| compound | symmetry | functional | clamped-ion permittivity ε_∞ computed with the r2SCAN functional |
|---|---|---|---|
| luzonite-type In0.25Ga0.75P | - | r²SCAN | 9.54 |
| CuIn2AsTe2 | I-4m2 | r²SCAN | 13.64 |
| ordered Ba0.5Sr0.5Hf0.5Zr0.5O3 | F-43m, No. 216 | r²SCAN | 4.27 |
| Ga4HgAs4S | R3m, No. 160 | r²SCAN | 11.24 |
| CdSnF6 | R-3 | r²SCAN | 2.21 |
| Ba2OTe | P4/nmm | r²SCAN | 4.83 |
| Mg3TeSe2 | Cc, No. 9 | r²SCAN | 4.54 |
| K2ZrTe3 | P21/c | r²SCAN | 9.03 |